compound, theory, shortest bond from adsorbate Ta to surface Ta [Å], shortest bond from adsorbate Ta to surface Al [Å], shortest bond from adsorbate F to surface Al [Å], longest Ta-F bond length within the adsorbate [Å]
TaF5 adsorbed on Al-terminated Al3Ta(110), rev-vdW-DF2, 2.71, 2.96, 1.81, 2.19